Calculated properties

a-Si$_{3}$N$_{4}$ slab terminated by NH$_{2}$ (4.3 nm⁻²) and NH (4.3 nm⁻²), reaction N-H* + Hf(NMe2)4 → N-Hf(NMe2)3* + HNMe2 (Hf(NMe2)4 = tetrakis(dimethylamido)hafnium) at a full inhibitor layer of butanoic acid (bound by nPrCOOH + NH2* → C4H7O2* + NH3; 4.3 per nm²), less one molecule per cell,, 1.16 nm² supercell by r2SCAN+rVV10 (remark: an unconfirmed saddle; one patch of a glass that a learned potential made; the slab has a lower form) -> Bader charge of the reacting Hf atom at the transition state 2.43 e
bare Cu(111) slab, reaction HfCl4 → HfCl3* + Cl* at a full inhibitor layer of pyrrole (bound by pyrrole → C4H4N* + ½ H2; 4.0 per nm²), less one molecule per cell,, 1.48 nm² supercell by r2SCAN+rVV10 (remark: an unconfirmed saddle; the inhibitors move aside, over an unknown barrier) -> Bader charge of the reacting Hf atom at the transition state 2.27 e, Bader charge of the reacting Cl atom at the transition state -0.61 e
α-cristobalite SiO2(101) with 4.9 single silanols per nm², reaction O-Hf(NEtMe)3* + glycol → O-Hf(NEtMe)2(OCH2CH2OH)* + HNEtMe (co-reactant's ligand exchange; following O-H* + Hf(NEtMe)4 → O-Hf(NEtMe)3* + HNEtMe; the grafted Hf is bonded to one O and one OH of the surface), 1.63 nm² cell by r2SCAN+rVV10 -> Bader charge of the reacting Hf atom at the transition state 2.60 e, Bader charge of the reacting N atom at the transition state -1.25 e, Bader charge of the reacting O atom at the transition state -1.23 e, Bader charge of the reacting H atom at the transition state 0.58 e
amorphous HfO2 with 6.7 OH per nm², reaction SiMe2(nBu)(NMe2) → SiMe2(nBu)* + NMe2* (SiMe2(nBu)(NMe2) = butyl(dimethylamino)dimethylsilane), 1.19 nm² cell by r2SCAN+rVV10 (remark: one patch of a glass that a learned potential made) -> Bader charge of the reacting Hf atom at the transition state 2.72 e, Bader charge of the reacting O atom at the transition state -1.43 e, Bader charge of the reacting Si atom at the transition state 2.97 e, Bader charge of the reacting N atom at the transition state -1.21 e
bare Ru(0001) slab, reaction Hf(NMe2)4 → Hf(NMe2)3* + NMe2* (Hf(NMe2)4 = tetrakis(dimethylamido)hafnium) at a full inhibitor layer of benzenethiol (bound by PhSH → C6H5* + S* + ½ H2; 1.9 per nm²), 1.57 nm² supercell by r2SCAN+rVV10 (remark: an unconfirmed saddle; the inhibitors move aside, over an unknown barrier) -> Bader charge of the reacting Hf atom at the transition state 2.35 e, Bader charge of the reacting N atom at the transition state -1.12 e
HfF$_{4}$(100) facet, ligand transfer F* + HCl → Cl* + HF, which hands Cl to a top Hf atom (originally bonded to 6 F), 1.52 nm² surface cell by r2SCAN+rVV10 -> Bader charge of the reacting Hf atom at the transition state 2.90 e, Bader charge of the reacting F atom at the transition state -0.70 e, Bader charge of the reacting H atom at the transition state 0.54 e, Bader charge of the reacting Cl atom at the transition state -0.49 e
bare TiSi$_{2}$(001) in the C54 phase, reaction HfCl4 → HfCl3* + Cl* at a full inhibitor layer of pyridine (bound by pyridine → C5H4N* + H*; 3.8 per nm²), less one molecule per cell,, 1.57 nm² supercell by r2SCAN+rVV10 (remark: the slab has a lower form) -> Bader charge of the reacting Hf atom at the transition state 2.05 e, Bader charge of the reacting Cl atom at the transition state -0.66 e